4H-SiC in P63mc, Cl on C's site, in its lowest form at each charge by hybrid DFT (HSE06) (remark: the spin is unsure; not checked against measurements) -> thermodynamic transition level ε(+2/+1) relative to the valence band maximum at a hydrostatic volumetric strain of -1.5% 2.160 eV, thermodynamic transition level ε(+2/+1) relative to the valence band maximum at a hydrostatic volumetric strain of +1.5% 2.134 eV, thermodynamic transition level ε(+2/+1) relative to the valence band maximum under -2% biaxial strain in the (001) plane 2.112 eV, thermodynamic transition level ε(+2/+1) relative to the valence band maximum under +2% biaxial strain in the (001) plane 1.981 eV, (+2/+1) charge transition level above the VBM at -1% strain under uniaxial stress along [100], most favorable defect orientation 2.076 eV, (+2/+1) charge transition level above the VBM at +1% strain under uniaxial stress along [100], most favorable defect orientation 2.089 eV
diamond cubic Si in Fd-3m, substitutional selenium (Se_Si), in its lowest form at each charge by hybrid DFT (HSE06) -> thermodynamic transition level ε(+2/+1) relative to the valence band maximum at a hydrostatic volumetric strain of -1.5% 0.514 eV, thermodynamic transition level ε(+2/+1) relative to the valence band maximum at a hydrostatic volumetric strain of +1.5% 0.522 eV, thermodynamic transition level ε(+2/+1) relative to the valence band maximum under -2% biaxial strain in the (001) plane 0.398 eV, thermodynamic transition level ε(+2/+1) relative to the valence band maximum under +2% biaxial strain in the (001) plane 0.338 eV, (+2/+1) charge transition level above the VBM at -1% strain under uniaxial stress along [110] 0.439 eV, (+2/+1) charge transition level above the VBM at +1% strain under uniaxial stress along [110] 0.474 eV
monoclinic HfO2 in P21/c, oxygen-site carbon (C_O), in its lowest form at each charge by hybrid DFT (HSE06) (remark: the supercell may bias an open shell's anisotropy; its two charges lie on unlike sites or axes; not checked against measurements) -> thermodynamic transition level ε(+1/-2) relative to the valence band maximum at a hydrostatic volumetric strain of -1.5% 3.020 eV, thermodynamic transition level ε(+1/-2) relative to the valence band maximum at a hydrostatic volumetric strain of +1.5% 2.946 eV, thermodynamic transition level ε(+1/-2) relative to the valence band maximum under -2% biaxial strain in the (001) plane 3.062 eV, thermodynamic transition level ε(+1/-2) relative to the valence band maximum under +2% biaxial strain in the (001) plane 2.952 eV, (+1/-2) charge transition level above the VBM at -1% strain under uniaxial stress along [100] 3.015 eV, (+1/-2) charge transition level above the VBM at +1% strain under uniaxial stress along [100] 2.941 eV
low quartz (SiO2), hydrogen in an interstitial position paired with interstitial oxygen (H_i–O_i), in its lowest form at each charge by hybrid DFT (HSE06) (remark: the supercell may bias an open shell's anisotropy; not checked against measurements) -> thermodynamic transition level ε(+1/0) relative to the valence band maximum at a hydrostatic volumetric strain of -1.5% 2.268 eV, thermodynamic transition level ε(+1/0) relative to the valence band maximum at a hydrostatic volumetric strain of +1.5% 2.195 eV, thermodynamic transition level ε(+1/0) relative to the valence band maximum under -2% biaxial strain in the (001) plane 2.354 eV, thermodynamic transition level ε(+1/0) relative to the valence band maximum under +2% biaxial strain in the (001) plane 2.082 eV, (+1/0) charge transition level above the VBM at -1% strain under uniaxial stress along [100], most favorable defect orientation 2.269 eV, (+1/0) charge transition level above the VBM at +1% strain under uniaxial stress along [100], most favorable defect orientation 2.193 eV